DFT results

Q: What does r2SCAN+U give for MnFeP4O12 (C2/c) (at 300 K)?
A: The frequency below which heat is carried in 100 nm grains (50%) is 87 cm-1 and the frequency below which heat is carried in 100 nm grains (90%) is 328 cm-1.

Q: What does r2SCAN give for β-mercury tetraborate (at 300 K)?
A: The frequency below which heat is carried in 100 nm grains (50%) is 290 cm-1 and the frequency below which heat is carried in 100 nm grains (90%) is 590 cm-1.

Task: estimate the r2SCAN+rVV10 result for gallium(III) sulfide (I4₁md) (at 600 K).
Answer: frequency below which heat is carried in 100 nm grains (50%) 45 cm-1 and frequency below which heat is carried in 100 nm grains (90%) 176 cm-1

Q: What does r2SCAN+U give for O₃SiV (C2/c) (at 600 K)?
A: The frequency below which heat is carried in 100 nm grains (50%) is 117 cm-1 and the frequency below which heat is carried in 100 nm grains (90%) is 299 cm-1.